antiperovskite InTi$_{3}$C, titanium-site tantalum, 16.7% Ta doping | GGA-PBEsol | cell length a: 4.216 Å | average distance from the dopant site to its 2 nearest neighbors: 2.158 Å | per-atom volume change ΔV/V$_{0}$: 1.170 %
SbN, two-dimensional crystal | GGA-PBE | cell length a: 3.306 Å | average nearest-neighbor distance: 2.106 Å | thickness between the outermost atoms: 2.427 Å | Sb–neighbour distance averaged over the 3 closest atoms: 2.107 Å
TaSnSe2S2 (space group Pm) | PBE+D3(BJ) | cell length a: 5.807 Å | unit cell dimension b: 3.585 Å | c: 6.644 Å | density: 6.265 g/cm^3 | average nearest-neighbor distance: 2.532 Å | conventional unit-cell parameter β: 91.22 deg
Pb2SSe (space group C2/m) | LDA | cell length a: 13.93 Å | unit cell dimension b: 4.199 Å | c: 7.269 Å | density: 8.334 g/cm^3 | average nearest-neighbor distance: 2.949 Å | conventional unit-cell parameter β: 99.98 deg
GaInS$_{2}$ (space group P$\bar{6}$m2), sulfur-site phosphorus (next to 3 Ga), 6.25% P doping | PBE+D3(BJ) | cell length a: 3.747 Å | c: 15.62 Å | average distance from the dopant site to its 3 nearest neighbors: 2.338 Å | per-atom volume change ΔV/V$_{0}$: -0.366 %
AlGaIn2As4 (space group #25) | GGA-PBE | cell length a: 4.206 Å | unit cell dimension b: 4.214 Å | c: 11.94 Å
CoB$_{4}$ (space group Pnnm) | GGA-PBEsol | cell length a: 4.537 Å | unit cell dimension b: 5.306 Å | c: 2.932 Å | density: 4.807 g/cm^3 | average nearest-neighbor distance: 1.770 Å | closest atom–atom distance: 1.712 Å
PtCoTi$_{2}$Si$_{2}$ (space group P2$_{1}$/m) | GGA-PBEsol | cell length a: 6.186 Å | unit cell dimension b: 3.713 Å | c: 7.091 Å | density: 8.280 g/cm^3 | average nearest-neighbor distance: 2.385 Å | conventional unit-cell parameter β: 90.85 deg
TiZrBa$_{2}$O$_{6}$ (space group P4/mmm) | GGA-PBE | cell length a: 5.823 Å | c: 4.155 Å | density: 6.009 g/cm^3 | average nearest-neighbor distance: 2.203 Å | Ba–neighbour distance averaged over the 12 closest atoms: 2.921 Å
PdK$_{2}$F$_{4}$ (space group I4/mmm) | GGA-PBEsol | cell length a: 4.300 Å | c: 12.78 Å | density: 3.663 g/cm^3 | average nearest-neighbor distance: 2.228 Å | closest atom–atom distance: 2.064 Å
tetragonal Al$_{3}$Zr, zirconium-site hafnium, 25% Hf doping | r²SCAN | cell length a: 3.993 Å | c: 17.16 Å | average distance from the dopant site to its 12 nearest neighbors: 2.890 Å | per-atom volume change ΔV/V$_{0}$: -0.533 %
GeSi$_{2}$ (space group P$\bar{3}$m1) | GGA-PBE | cell length a: 3.940 Å | c: 9.614 Å